{"compound": "gas-phase reaction AsH2(NHtBu) → AsH2(NH2) + Me2C=CH2", "method": "ωB97M(2)//PBE0-D3(BJ)", "remark": "not checked against measurements", "reaction enthalpy at 298 K [kJ/mol]": 71.5}